We ran DFT-r2SCAN on HfZrN2 [P-6m2] and found that its unit cell dimension a is 3.160 Å, its cell length c is 21.81 Å, its ρ is 10.49 g cm⁻³, its mean nearest-neighbour distance is 2.269 Å, its distance from nitrogen to the closest atom in its first coordination shell is 2.256 Å and its maximum first-shell N–neighbour separation r_max is 2.299 Å.